Calculated properties

When a neutral strontium vacancy defect (VSr) (17-fold site) in Zn2Mg9Sr3 (Immm, No. 71) (supercell size: 42 atoms) is calculated with DFT (r2SCAN), the density of electronic states g(E) within roughly 0.4 eV on either side of the Fermi level is 0.509 states/eV per atom. When neutral vanadium on the iridium site (next to 11 Ir and 1 V) in Ir8V (I4/mmm, No. 139) (supercell size: 27 atoms) is calculated with hybrid DFT (HSE06), the density of electronic states g(E) within roughly 0.4 eV on either side of the Fermi level is 0.722 states/eV per atom. When a phosphorus substitutional on nitrogen (PN) (next to 1 Nb and 5 Ti) in Nb3Ti4C3N4 (I4mm, No. 107) (dopant: P, 25%) is calculated with DFT (PBEsol) (remark: doubtful: the average over energy may be far from the value at the Fermi level itself, and can even change the other way), the density of electronic states g(E) within roughly 0.4 eV on either side of the Fermi level is 0.410 states/eV per atom. We ran DFT (PBEsol) on Zn15Ir (P-6m2, No. 187) and found that its density of electronic states g(E) within roughly 0.4 eV on either side of the Fermi level is 0.233 states/eV per atom. When a neutral Ba interstitial in Ba2IrPt3Ge4 (P-4m2) (30-atom cell) is calculated with hybrid DFT (HSE06), the density of electronic states g(E) within roughly 0.4 eV on either side of the Fermi level is 0.328 states/eV per atom. We ran rVV10 on Pt2RuO6 (P-31m, No. 162) and found that its density of electronic states g(E) within roughly 0.4 eV on either side of the Fermi level is 0.396 states/eV per atom, its spin polarisation near the Fermi level is -69.41 %, its G_VRH is 44.68 GPa, its Hill-averaged Young's modulus is 113.7 GPa, its elastic stiffness coefficient c11 is 313.9 GPa and its elastic stiffness coefficient c12 is 110.6 GPa. We ran DFT (r2SCAN) on neutral cobalt on the gallium site (CoGa) in Ga3Co3Ge (R-3m, No. 166) (supercell size: 28 atoms) and found that its density of electronic states g(E) within roughly 0.4 eV on either side of the Fermi level is 0.441 states/eV per atom, its spin polarisation near the Fermi level is 1.44 %, its M_tot per cell is 9.082 Bohr magnetons and its largest local magnetic moment (spin contribution) is 2.010 Bohr magnetons. When a neutral zinc vacancy defect (VZn) in Zn4Cu3Ru (P4/mmm, No. 123) (supercell size: 32 atoms) is calculated with DFT (PBEsol), the density of electronic states g(E) within roughly 0.4 eV on either side of the Fermi level is 0.370 states/eV per atom. When a phosphorus substitutional on selenium (PSe) (site 1 of 2) in Pd3Se4 (R-3m, No. 166) (1/16 substitution) is calculated with rVV10, the density of electronic states g(E) within roughly 0.4 eV on either side of the Fermi level is 0.484 states/eV per atom. We ran DFT (r2SCAN) on a neutral titanium vacancy defect (VTi) (site 1 of 4) in Ti7CN6 (C2/m, No. 12) (supercell size: 42 atoms) and found that its density of electronic states g(E) within roughly 0.4 eV on either side of the Fermi level is 0.342 states/eV per atom. We ran SCAN on neutral helium in an interstitial position (He_i) in Hf4SiN3 (P63/mmc, No. 194) (supercell size: 64 atoms) and found that its density of electronic states g(E) within roughly 0.4 eV on either side of the Fermi level is 0.343 states/eV per atom. We ran BEEF-vdW on Sc3Ge2 (R-3, No. 148) and found that its density of electronic states g(E) within roughly 0.4 eV on either side of the Fermi level is 0.762 states/eV per atom. We ran SCAN+rVV10 on a neutral Ba vacancy in BaScB2O6 (R-3) (40-atom cell) and found that its density of electronic states g(E) within roughly 0.4 eV on either side of the Fermi level is 0.507 states/eV per atom. When Ti3Mo2C5 (C2/m) is calculated with hybrid DFT (HSE06), the density of electronic states g(E) within roughly 0.4 eV on either side of the Fermi level is 0.281 states/eV per atom. We ran r2SCAN+D3(BJ)-ATM on Rh7Mo (Fm-3m, No. 225) and found that its density of electronic states g(E) within roughly 0.4 eV on either side of the Fermi level is 1.092 states/eV per atom. We ran vdW-DF3-opt2 on a neutral palladium vacancy defect (VPd) in AgPd3Ca2 (R-3m, No. 166) (supercell size: 24 atoms) and found that its density of electronic states g(E) within roughly 0.4 eV on either side of the Fermi level is 0.417 states/eV per atom. When Zn9Hf2Sc (C2/m, No. 12) is calculated with DFT (PBEsol), the density of electronic states g(E) within roughly 0.4 eV on either side of the Fermi level is 0.633 states/eV per atom. We ran HSE12 on a neutral Rh vacancy in Ca2RhPd3Ge4 (P-4m2) (40-atom cell) and found that its density of electronic states g(E) within roughly 0.4 eV on either side of the Fermi level is 0.322 states/eV per atom. We ran rev-vdW-DF2 on a magnesium substitutional on tin (MgSn) in SnNi2BaSb (P4/nmm, No. 129) (dopant: Mg, 25%) and found that its density of electronic states g(E) within roughly 0.4 eV on either side of the Fermi level is 0.791 states/eV per atom. We ran vdW-DF on AlB2-type niobium diboride (P6/mmm, No. 191) and found that its density of electronic states g(E) within roughly 0.4 eV on either side of the Fermi level is 0.372 states/eV per atom. We ran DFT (PBEsol) on neutral platinum on the tungsten site (PtW) in AuPt6W (P4/mmm, No. 123) (supercell size: 32 atoms) and found that its density of electronic states g(E) within roughly 0.4 eV on either side of the Fermi level is 0.864 states/eV per atom. When a neutral Hf-on-Zr antisite in Ca2HfZrSb4 (P2/m) (32-atom cell) is calculated with AM05, the density of electronic states g(E) within roughly 0.4 eV on either side of the Fermi level is 0.278 states/eV per atom. We ran hybrid DFT (HSE06) on Br substituting for C in Ti3AlC (R-3m) (1 in 7) and found that its density of electronic states g(E) within roughly 0.4 eV on either side of the Fermi level is 0.537 states/eV per atom. We ran DFT (r2SCAN) on a neutral chromium vacancy defect (VCr) (site 3 of 3) in HfCrCN (P3m1, No. 156) (supercell size: 48 atoms) and found that its density of electronic states g(E) within roughly 0.4 eV on either side of the Fermi level is 0.237 states/eV per atom, its spin polarisation near the Fermi level is 67.12 %, its M_tot per cell is 27.82 Bohr magnetons and its largest local magnetic moment (spin contribution) is 2.574 Bohr magnetons. When a lithium substitutional on cobalt (LiCo) in L21 AlFeCo2 (dopant: Li, 25%) is calculated with r2SCAN+SOC, the density of electronic states g(E) within roughly 0.4 eV on either side of the Fermi level is 0.404 states/eV per atom, the M_tot per cell is 8.972 Bohr magnetons, the largest local magnetic moment (spin contribution) is 2.911 Bohr magnetons and the largest orbital moment magnitude on any atom is 0.045 Bohr magnetons. When In3Pd13 (Amm2, No. 38) is calculated with HISS, the density of electronic states g(E) within roughly 0.4 eV on either side of the Fermi level is 0.401 states/eV per atom. When TaNbS4 (Pm) is calculated with optPBE-vdW (remark: doubtful: the cells may differ in a second way, such as a distortion that only some of them made, so their differences needn't come from the stated change), the density of electronic states g(E) within roughly 0.4 eV on either side of the Fermi level is 0.671 states/eV per atom and the mixing energy relative to TaS2 and NbS2 in the R3m structure is -2.993 meV atom⁻¹. We ran BLYP on a neutral platinum vacancy defect (VPt) (site 5 of 5) in Pt14HfMg (P4/mmm, No. 123) (supercell size: 32 atoms) and found that its density of electronic states g(E) within roughly 0.4 eV on either side of the Fermi level is 1.033 states/eV per atom. We ran hybrid DFT (HSE06) on an indium substitutional on magnesium (InMg) in PdPtZrMg (F-43m, No. 216) (1/8 substitution) and found that its density of electronic states g(E) within roughly 0.4 eV on either side of the Fermi level is 0.482 states/eV per atom. When a bismuth substitutional on silicon (BiSi) in NiSi (nickel monosilicide) (Pmmn, No. 59) (1/16 substitution) is calculated with r2SCAN+SOC, the density of electronic states g(E) within roughly 0.4 eV on either side of the Fermi level is 0.337 states/eV per atom. When a zinc substitutional on iron (ZnFe) in cubic perovskite strontium ferrate(IV) (Pm-3m, No. 221) (1/8 substitution) is calculated with hybrid DFT (HSE06), the density of electronic states g(E) within roughly 0.4 eV on either side of the Fermi level is 0.058 states/eV per atom, the spin polarisation near the Fermi level is 82.49 %, the M_tot per cell is 26 Bohr magnetons and the largest local magnetic moment (spin contribution) is 3.552 Bohr magnetons. We ran DFT (LDA) on a hafnium substitutional on calcium (HfCa) in Sn6ScCa (P4/mmm, No. 123) (1/4 substitution) and found that its density of electronic states g(E) within roughly 0.4 eV on either side of the Fermi level is 0.518 states/eV per atom.